Calculated properties

* La2ZnAl3 (space group R-3m): r²SCAN+rVV10 electric field gradient Vzz at the Al site 1.68 10²¹ V/m², field-gradient asymmetry (Vxx − Vyy)/Vzz at the Al nucleus 0.06, highest ²⁷Al NQR frequency 1.78 MHz
* tetragonal intermetallic LaGa2Al2 (space group I4/mmm): r²SCAN+rVV10 electric field gradient Vzz at the Al site -1.28 10²¹ V/m², field-gradient asymmetry (Vxx − Vyy)/Vzz at the Al nucleus 0.00, highest ²⁷Al NQR frequency 1.36 MHz
* L12 LuAl3 (space group Pm-3m), element: Al: r²SCAN+rVV10 electric field gradient Vzz at the Al site 2.13 10²¹ V/m², field-gradient asymmetry (Vxx − Vyy)/Vzz at the Al nucleus 0.00, ²⁷Al quadrupolar coupling constant 7.55 MHz, highest ²⁷Al NQR frequency 2.27 MHz